First-principles data

Compound, Symmetry, Case, Theory, Remark, Result
"shorted SrRuO₃(001)/BaTiO₃(001)/SrRuO₃(001) MFM stack (tetragonal P4mm ferroelectric, RuO₂ electrode termination)", -, "17 cation planes thick, ending in BaO, cubic perovskite SrRuO3 strained to fit the film, abrupt single-domain model, with Ca in place of all the outermost cations at its top interface, at the top electrode", TASK on r2SCAN+rVV10 geometries, "the same calculation in r2SCAN+rVV10 missed its lab check; sensitive to spin; a band edge is near the Fermi level in r2SCAN+rVV10, so carriers may spill into the film; includes any change in the interface's bonding", change in the electron barrier on polarization switching (pointing away from the electrode minus toward it) 0.81 eV
single gas-phase pair of neutral Mg atoms, -, lowest of the calculated electronic states, scalar-relativistic r2SCAN, -, highest occupied orbital energy (1.4 Å apart) -4.14 eV; highest occupied orbital energy (1.5 Å apart) -4.06 eV; highest occupied orbital energy (1.6 Å apart) -3.93 eV; highest occupied orbital energy (1.8 Å apart) -3.65 eV; highest occupied orbital energy (2 Å apart) -3.40 eV; highest occupied orbital energy (2.2 Å apart) -3.60 eV
free pair of neutral fluorine and gallium atoms, -, "spin-polarized (unrestricted), lowest state found", scalar-relativistic r2SCAN, -, expectation value of S² (1 Å apart) 0.00; expectation value of S² (1.1 Å apart) 0.00; expectation value of S² (1.2 Å apart) 0.00; expectation value of S² (1.3 Å apart) 0.00; expectation value of S² (1.4 Å apart) 0.00; expectation value of S² (1.5 Å apart) 0.00
low-density amorphous structure of InGaZnO₄ at 5.24 grams per cubic centimetre, -, "O atom (bonded to 2 In, 1 Ga and 1 Zn; 3.09 Å from the defect) at an O vacancy holding one H (charge -1; as H on metal; the missing O was bonded to 2 In and 1 Ga; nearest metals In at 1.6 Å, In at 2.0 Å, In at 2.9 Å, In at 3.5 Å and Ga at 3.5 Å)", HSE06 on r2SCAN geometries, "such values missed their lab check; a learned potential made the glass; metals trap two of the electrons, and in HSE06 such forms are almost never as stable as charge +1", quadrupole coupling C_Q of ¹⁷O 2.00 MHz
the reaction SiH3SiH2SiH2* → SiH3SiH2* + SiH2* on Si-terminated CoSi2(111), -, -, optB88-vdW//rev-vdW-DF2, the same calculation in rev-vdW-DF2 missed its lab check; a pose with a barely broken bond is lower, activation barrier from the adsorbed reactant 0.29 eV
Cl-terminated Si(110), -, "reaction AsH3(g) + Cl* → AsH2* + HCl(g) (exchange with a surface group; the two bonds swap partners) at a surface Si atom, A_cell = 1.25 nm²", HSE06-D3(BJ)//r2SCAN+rVV10, not checked against measurements; includes the strain of a crowded layer, adsorption energy before reaction (negative if bound) -0.20 eV; reaction energy (from the separated reactants to the separated products) 0.29 eV
substitutional Ni at a site 1.2 Å below the Rh(110) surface, -, -, RPBE on rescaled rev-vdW-DF2 geometries, the same calculation in rev-vdW-DF2 missed its lab check on pure metals, "substitution energy (Ni taken from ferromagnetic solid Ni, Rh returned to solid Rh) 0.14 eV; segregation energy (from the like site 5.2 Å deep, negative if this site is favored) 0.02 eV"
amorphous In-Ga-Zn oxide (In:Ga:Zn = 5:1:3), -, "O atom (of a hydroxyl; neighbours In at 2.20 Å (which has 6 O), In at 2.29 Å (5 O); H at 0.982 Å; 0.98 Å from the defect) at interstitial H (charge -1; as a hydroxyl; nearest metals In at 2.5 Å, In at 2.6 Å, In at 2.6 Å, In at 2.7 Å and Zn at 3.4 Å)", HSE06 ΔSCF on r2SCAN geometries, "a learned potential made the glass; it may ionize in a larger cell; metals trap two of the electrons, and in HSE06 such forms are almost never as stable as charge +1; includes a lasting rearrangement of the glass; without the cell's charged background, about 0.2 eV higher per unit of positive charge", core-level O 1s binding-energy shift (relative to its element's mean in the defect-free film) 0.87 eV
Si4O5N2 on Si(001), -, "Si dangling bond (backed by three Si, a centre of the Pb family) with added S near the interface, 0.9 Å into the Si from interface 1", TASK, one site in one model; one charge is only metastable; a lower structure may be missing; the passivant also bonds to other atoms; a nearby site is lower; a lower state of another sort isn't counted; includes a wider rearrangement of the stack; the same calculation in HSE06 missed its lab check, transition level above valence band of Si (+1/0) 1.40 eV
amorphous In-Ga-Zn oxide (In:Ga:Zn = 3:1:1), -, "In atom (bonded to 4 O and 1 H; to 5 O without the defect; 1.99 Å from the defect) at interstitial H (charge -1; as H on metal; nearest metals In at 1.9 Å, In at 2.0 Å, In at 2.7 Å, Zn at 2.9 Å and In at 3.2 Å)", r2SCAN meta-GGA, "not checked against measurements; a learned potential made the glass; usually not the lowest form at this charge; includes a lasting rearrangement of the glass; without the cell's charged background, about 0.2 eV higher per unit of positive charge; with the core hole its sign may differ", initial-state In 1s binding-energy shift (relative to its element's mean in the defect-free film) 0.00 eV; initial-state In 1s binding-energy shift (relative to the same atom without the defect) -0.12 eV
SiCl₄(ads) → SiCl₃(ads) + Cl(ads) on the Ir(111) surface, -, -, rev-vdW-DF2, this method missed its lab check; the saddle is mainly another motion than the bond's breaking, activation barrier from the adsorbed reactant 0.53 eV; energy of the transition state relative to the gas-phase reactant 0.06 eV
cubic diamond (carbon), -, "zinc substitutional, N_defect = 1e20 cm^-3, charge state -2, free-carrier scattering omitted", HSE06 (partly with r2SCAN force constants) + T-matrix and Boltzmann transport, "the same calculation in r2SCAN missed its lab check on dopants that give free carriers; from a small supercell, whose images affect the defect strongly", lattice thermal conductivity at 300 K (with only the defect's mass change) 694 W/(m K); lattice thermal conductivity at 300 K (with only the defect's force-constant change) 1090 W/(m K)
a-InGaO (In:Ga = 1:5), -, "O atom (neighbours Ga at 1.87 Å (which has 3 O), Ga at 1.92 Å (4 O), In at 2.19 Å (5 O); 2.37 Å from the defect) at an O vacancy (charge +1; the missing O was bonded to 1 In and 3 Ga; nearest metals Ga at 1.9 Å, Ga at 2.2 Å, Ga at 2.3 Å, In at 2.5 Å and Ga at 3.4 Å)", r2SCAN meta-GGA, not checked against measurements; a learned potential made the glass; this form is never the stable one in HSE06, isotropic ¹⁷O hyperfine coupling -80.0 MHz; principal ¹⁷O hyperfine value (smallest in size) -71.0 MHz; principal ¹⁷O hyperfine value (middle in size) -71.0 MHz; principal ¹⁷O hyperfine value (largest in size) -98.0 MHz
holes self-trapped as a peroxide in the +2 charge state in amorphous gallium zinc oxide (Ga:Zn atomic ratio 5:1), -, "on atoms within a few Å of an O site at the top of the valence band, originally bonded to Ga at 1.90 Å, Ga at 1.90 Å, Zn at 2.07 Å, Ga at 2.29 Å", HSE06 (relaxed in HSE06), "a learned potential made the glass; not checked against measurements, and a related check on crystals missed; one site in one model", effective correlation energy U -0.73 eV
the reaction AlH3(N(CH3)3)* → AlH3* + N(CH3)3* on Al/Ni-terminated NiAl(110) precovered with 6.4 Cl per nm², -, 0.94 nm² cell, r2SCAN+rVV10//rev-vdW-DF2, "the same calculation in rev-vdW-DF2 missed its lab check on clean surfaces' barriers; the layer rearranges into a higher form than its reference, and a lower one may exist; the search may have missed a lower arrangement of the layer; only an estimate, as no saddle converged", activation barrier from the adsorbed reactant 1.61 eV
gaseous TaCl2Br, -, name: bromodichlorotantalum, ωB97M-V without VV10//ωB97X-D3(BJ), not checked against measurements; a ground state's spin is unsure, mean static electronic polarizability 14.3 Å³
gas-phase silylation TS for AlF₃ + SiHCl₃ → Al(SiCl₃)F₂ + HF, -, on the S = 0 spin surface, ωB97X-D3(BJ), -, H-F distance (forming bond) 1.03 Å; H-F Mayer bond order (forming bond) 0.65
cubic BAs, F-43m, "N on As's site, with the pure elements as reservoirs", HSE06 hybrid DFT, not checked against measurements, formation energy with Fermi level in mid gap 1.79 eV; most stable charge with Fermi level in mid gap 0.00 e; formation energy with Fermi level at valence band top (charge 0) 1.79 eV; formation energy with Fermi level at valence band top (charge -1) 3.55 eV
bare Cu2O(111), -, "ordered monolayer of the thiol C10H5F17S (R-SH → RS* + H*, R = 1H,1H,2H,2H-perfluorodecyl, H* on a surface anion), 1.61 molecules per nm², 1 per cell", optB88-vdW on rev-vdW-DF2 geometries, this kind of calculation missed its lab check; such changes were mostly too negative; a non-stoichiometric surface may be more stable; includes a rearrangement of the surface, "change in work function on coating (the step in the vacuum level, with no band bending) -0.46 eV"
substitutional In on the Sn site in a freestanding puckered SnS monolayer, -, -, dielectric-dependent range-separated hybrid r2SCAN, -, highest stable charge 1 e; lowest stable charge -1 e
F-43m phase of InP with Mg-for-In substitution at 6.25% of the In positions (doping level 1.2×10²¹ cm⁻³), -, "non-SOC calculation, ordered array of charge-neutral dopants, undoped r2SCAN+rVV10 cell parameters", HSE06 on r2SCAN geometries, not checked against measurements, number of free holes per dopant 1; computed band gap of the undoped host 1.389 eV
anatase (titanium dioxide), -, magnesium dopant on a titanium site, r2SCAN with HSE06 band edges, the host's gap is unsure; the carriers probably lie mostly on the host's atoms, transition level above valence band (+2/+1) 0.78 eV; transition level below conduction band (+2/+1) 2.85 eV
the reaction COOH* → CO2* + H* on Al/Sc-terminated Al3Sc(111), -, -, r2SCAN+rVV10//rev-vdW-DF2, not checked against measurements, reaction energy (each species adsorbed separately) -0.85 eV
the reaction 1/2 [RuF5]2(g) + 5/4 [AlH(CH3)2]2(g) → Ru(s) + 5/2 Al(CH3)2F(g) + 5/2 HF(g), -, -, optB88-vdW//rev-vdW-DF2, "this method missed its lab check, putting depositions too far uphill", electronic reaction energy -5.96 eV; reaction free energy with each gas at 1 bar (200 °C) -8.36 eV; reaction free energy with each gas at 1 bar (300 °C) -8.86 eV; reaction free energy with each gas at 1 bar (400 °C) -9.36 eV
4H-silicon carbide, -, "boron dopant on a carbon site adjacent to a boron dopant on a carbon site, 4H polytype, charge -1, spin 1/2, on the quasi-cubic site of C and the quasi-cubic site of C, about Cs symmetry, nucleus: B with 4 Si at 1.92 to 1.96 Å, part of the defect and with the most spin, mean of 2 alike", DD-PBE0 on HSE06 geometries, -, isotropic ¹¹B hyperfine coupling a 19.7 MHz; axial ¹¹B hyperfine coupling b (A∥ = a + 2b) 16.2 MHz; quadrupole coupling eQVzz/h of ¹¹B 1.37 MHz; net spin on the atom (in its Voronoi cell) 0.225 electrons
β-silicon nitride, -, "nitrogen-on-silicon antisite, charge -2, spin 1/2, about C1 symmetry, nucleus: N with 1 N at 1.43 Å and 2 Si at 1.73 to 1.78 Å, 1.43 Å from the atom with the most spin", HSE06 hybrid DFT, -, net p spin on the atom (in its PAW sphere) 0.028 electrons
"(Y, Cl) co-doped rutile TiO₂ with 2 Y replacing Ti and 2 Cl replacing O in 8 formula units", -, "lowest arrangement found, stress-free, space group Imma, the ideal rutile cell's axes a ≤ b, single domain at 0 K and fixed strain", GGA-PBEsol, the same calculation in r2SCAN+rVV10 missed its lab check; undoped rutile TiO2 comes out much too soft, permittivity between fields of ±1 MV/cm (along b) 73.1; polarization induced by 1 MV/cm (along b) 6.39 μC/cm²; energy density stored at 1 MV/cm (along b) 3.11 J/cm³
gaseous SnF4(AsH3), -, name: (arsine)tetrafluorotin, binary-encounter-Bethe (BEB) theory on Hartree-Fock orbitals with an ωB97M-V threshold, not checked against measurements, "electron-impact ionization rate coefficient (Maxwellian electrons, kT = 2 eV) 5.6e-17 m³/s; electron-impact ionization rate coefficient (Maxwellian electrons, kT = 3 eV) 7e-16 m³/s; electron-impact ionization rate coefficient (Maxwellian electrons, kT = 5 eV) 6.9e-15 m³/s; electron-impact ionization rate coefficient (Maxwellian electrons, kT = 10 eV) 5e-14 m³/s"
first intermediate in the aqueous cleavage of the Si-Ge bond of SiH(GeH3)(SiH3)-GeH3 (a cluster model of SiGe) by F⁻, -, "3 further explicit waters, etchant at 1 mol/L, associative path; at this point: adduct", ωB97M-V/SMD//B3LYP-D4, -, Si-Ge Wiberg bond order (bond to the leaving group) 0.96; intrinsic atomic orbital charge on the central Si 0.41 e; intrinsic atomic orbital charge on the leaving Ge 0.19 e; Si-F Wiberg bond order (new bond) 0.26
alpha-quartz SiO2, P3221, "C on Si's site next to interstitial H, charge +1, atom: C with 3 O at 1.28 to 1.29 Å, part of the defect", PBEsol ΔSCF on r2SCAN geometries, "such values missed their lab check; less sure, as charge may have moved towards the hole", core-level C 1s binding-energy shift (relative to C on Si's site at charge 0) 0.91 eV
the aqueous oxidation of the Ge-H bond of GeH(GeH3)F-H (a cluster model of germanium) by peracetic acid, -, "3 further explicit waters, etchant at 1 mol/L, multistep oxidation", LC-ωPBE-D3(BJ)/SMD//B3LYP-D4, "this method missed its lab check; B3LYP-D4 and ωB97M-V disagree, so the saddle may be misplaced; ωB97M-V's barriers for Ge and SiGe are far above those from measured etch rates", "Gibbs energy barrier at 25 °C (largest rise from the reactants or any minimum reached first) 156.2 kJ/mol; log10 of the Eyring rate per bond in s⁻¹ (25 °C, 1 mol/L of etchant) -14.6"
H₂O + SiF(OH)₃ → HF + Si(OH)₄ (in water), -, "solutes in molecular (undissociated) form, 1 M in pure water, implicit solvation only", r2SCAN-D4/SMD//B3LYP-D4, checked against only a few measurements; the continuum hydrates HF too weakly, Gibbs energy of reaction at 25 °C 36.2 kJ/mol